{"compound": "BN", "space_group": "No. 216", "system": "substitutional Co on the B site, Q = +1, S = 1/2, point group ~Cs", "method": "HSE06", "net spin on all the B atoms [electrons]": 0.03, "net spin on all the Co atoms [electrons]": 0.85, "net spin on all the N atoms [electrons]": 0.12}